DFT results

AgPSe in Pnma, -0.8% biaxial strain in the (001) plane by DFT-PBEsol → density of states within about 0.4 eV of the Fermi level 0.152 states/eV per atom, energy relative to the unstrained cell 0.644 meV/atom, mean in-plane stress, positive in tension -0.553 GPa
TaSn2Pt2Se10 in C2/m by SCAN+rVV10 → density of states within about 0.4 eV of the Fermi level 0.299 states/eV per atom
Al2Ga2N2PAs in Pm by DFT-r2SCAN → density of states within about 0.4 eV of the Fermi level 0.074 states/eV per atom, energy relative to the Cm order -0.405 meV/atom
tetragonal ordered CrCo4In2.5Ga0.5 in I4/mmm by PBEsol+SOC → density of states within about 0.4 eV of the Fermi level 0.934 states/eV per atom, largest spin moment on one atom 1.502 μB, largest orbital moment on one atom, in size 0.037 μB
SnCo2SeS2 in C2/m by r²SCAN+rVV10 → density of states within about 0.4 eV of the Fermi level 0.465 states/eV per atom
Ba2SrFe3O9 in P-3m1, +2.25% shear strain between [11-20] and [1-100] by r²SCAN+rVV10 (remark: doubtful: the cells may differ in a second way, such as a distortion that only some of them made, so their differences needn't come from the stated change) → density of states within about 0.4 eV of the Fermi level 0.140 states/eV per atom, spin polarisation near the Fermi level 35.61 %, largest spin moment on one atom 3.316 μB
KPdAu3C6N6 in P312 by DFT-r2SCAN (remark: doubtful: a missing or small moment may come from starting with too little spin, or none) → density of states within about 0.4 eV of the Fermi level 0.329 states/eV per atom
La2Pt8NiPd in P63/mmc by SCAN+rVV10 → density of states within about 0.4 eV of the Fermi level 0.688 states/eV per atom
monoclinic AgAlMo8Nb4Ti2 in C2/m, +1.6% uniaxial strain along [100] by DFT-HSE06 → density of states within about 0.4 eV of the Fermi level 0.746 states/eV per atom, energy relative to the unstrained cell 2.886 meV/atom, uniaxial stress, positive in tension 3.432 GPa
AlCrRh4Ga2 in P4/mmm, at 3 GPa by DFT-r2SCAN → density of states within about 0.4 eV of the Fermi level 0.449 states/eV per atom, largest spin moment on one atom 3.090 μB
tetragonal ZnNiCr2 in P4/mmm by DFT (LDA) → density of states within about 0.4 eV of the Fermi level 0.801 states/eV per atom, highest zone-centre vibration of the computed cell 309.5 cm⁻¹, largest spin moment on one atom 1.199 μB, magnetocrystalline anisotropy (positive for an easy axis) -0.025 meV/atom, magnetocrystalline anisotropy per volume (positive for an easy axis) -0.355 MJ/m³, orbital moment of the most magnetic element -0.003 μB
RhNiTi2Al4 in Imm2 by DFT-PBEsol → density of states within about 0.4 eV of the Fermi level 0.694 states/eV per atom, shear modulus (Hill average) 48.70 GPa, Young's modulus (Hill average) 131.1 GPa, Poisson's ratio (Hill average) 0.346, longitudinal speed of sound in a polycrystal 6.220 km/s, transverse speed of sound in a polycrystal 3.020 km/s
SrPd4O8 in R-3m by WC (remark: doubtful: the cells may be in different spin or electronic states, so their differences needn't come from the stated change) → density of states within about 0.4 eV of the Fermi level 0.795 states/eV per atom
monoclinic Pd2Pt3Co2 in C2/m, spins alternating (010) planes by TM → density of states within about 0.4 eV of the Fermi level 0.984 states/eV per atom, largest spin moment on one atom 2.027 μB
cubic Co3Si in Pm-3m, no spin by optB86b-vdW → density of states within about 0.4 eV of the Fermi level 1.588 states/eV per atom, energy relative to the ferromagnetic start 3.23 meV per Co atom
Fe9Al2Zn in P-3m1 by DFT-HSE06 → density of states within about 0.4 eV of the Fermi level 0.454 states/eV per atom, spin polarisation near the Fermi level -47.24 %, largest spin moment on one atom 3.087 μB
tetragonal Pd9CoFe2 in P4/mmm, +4.5% shear strain between [001] and [100] by optPBE-vdW → density of states within about 0.4 eV of the Fermi level 1.135 states/eV per atom, spin polarisation near the Fermi level -52.89 %, largest spin moment on one atom 3.192 μB
orthorhombic GaHgZnV in Pmma by DFT-r2SCAN → density of states within about 0.4 eV of the Fermi level 0.426 states/eV per atom, energy relative to the Pmmm order 7.964 meV/atom
triclinic ordered CrSb0.25P1.75 in P1, at 20 GPa by DFT-HSE06 → density of states within about 0.4 eV of the Fermi level 0.147 states/eV per atom
tetragonal ordered Hf0.25Ti0.25Zr0.5TaGe in P4mm, -1% uniaxial strain along [100] by OFR2 → density of states within about 0.4 eV of the Fermi level 0.527 states/eV per atom
Mo2WIn3O12 in C2/m, on the lattice of Mo2WAl3O12 by DFT-PBEsol → density of states within about 0.4 eV of the Fermi level 0.229 states/eV per atom
Sc3RhCo2 in I4/mmm, at 3 GPa by BEEF-vdW → density of states within about 0.4 eV of the Fermi level 0.479 states/eV per atom, spin polarisation near the Fermi level 11.02 %, largest spin moment on one atom 0.580 μB
monoclinic ordered Hf0.5Zr0.5Se1.75Te0.25 in Cm, at 6 GPa by r²SCAN+D3(BJ) → density of states within about 0.4 eV of the Fermi level 0.145 states/eV per atom
orthorhombic Sn2CdS3 in Cmcm by TASK → density of states within about 0.4 eV of the Fermi level 0.037 states/eV per atom